compound	space group	theory	magnetic moment [μB/atom]
SrN4	#141	r²SCAN+rVV10	0.00